Crystal & Symmetry & Case & Method & Remark & Calculated VBM–CBM gap [eV] \\
\hline
HfSn2S6 & C2/m & sheet, 2 layers & HSE06@PBE & - & 1.88 \\
(110) orthorhombic AlNZr3 surface & #63 & 12.8 Å film & HSE & - & 0.00 \\
(001) tetragonal Cu2V surface & #139 & 11.3 Å film & HISS & - & 0.00 \\
CaZn2AlSi & Imm2 & - & GGA-PBEsol & - & 0.00 \\
TiZnBi & - & (001) film, about 14 Å thick ({001} on the underlying tetragonal axes) & HSE03+SOC & - & 0.00 \\
InSnBr3 & R-3 & (11-20) surface, 7.8 Å film & HSE & - & 2.51 \\
(110) tetragonal ordered Si0.5Sn0.5 surface & #95 & 8.5 Å film, hydrogen-capped & GGA-PBEsol & - & 0.86 \\
(100) orthorhombic ordered PbSe0.4Te0.6 surface & #71 & 6.7 Å film & r²SCAN+rVV10 & doubtful: the cells may differ in a second way, such as a distortion that only some of them made, so their differences needn't come from the stated change & 0.51 \\
orthorhombic Al8Co2Fe & #71 & - & TM & not the ground state & 0.00 \\
(100) orthorhombic AgF8GaNi2 surface & #65 & 10.0 Å film & PBEsol+DMFT & - & 3.51 \\
LaPtGa3 & I4mm & (100) surface, 6.5 Å film & HISS & - & 0.00 \\
(101) tetragonal Pt4V surface & #87 & 9.8 Å film & BEEF-vdW & - & 0.00 \\